Calculated properties

PET-MAD-S 1.6 (machine-learned potential) run on CaMg5Se6 [C2/m] finished: bulk modulus B0 = 63 GPa
r2SCAN run on Sr4PBr5 [C2/m] finished: bulk modulus B0 = 19 GPa
PBEsol run on NbW5Mo2 [P42/mmc] finished: bulk modulus B0 = 296 GPa
r2SCAN run on Rb2TlAs [Amm2] finished: bulk modulus B0 = 16 GPa
PET-OMat-S (machine-learned potential) run on MoV2Te4 [C2/m] finished: bulk modulus B0 = 53 GPa
r2SCAN run on W2N [P-31m] finished: bulk modulus B0 = 352 GPa
MACE-MPA-0 (machine-learned potential) run on Zr2Rh2GaAl [P-6m2] finished: bulk modulus B0 = 143 GPa
LDA run on Ca2MgTe3 [Immm] finished: bulk modulus B0 = 48 GPa
MACE-MPA-0 (machine-learned potential) run on GdHgAsO [P4/nmm] finished: bulk modulus B0 = 92 GPa
PET-OMat-S (machine-learned potential) run on Hf2Fe3Ni4 [C2/m] finished: bulk modulus B0 = 150 GPa
SevenNet-l3i5 (machine-learned potential) run on Mn5Ni [P-62m] finished: bulk modulus B0 = 352 GPa
MACE-MPA-0 (machine-learned potential) run on W4Ir3RhCo2 [C2] finished: bulk modulus B0 = 277 GPa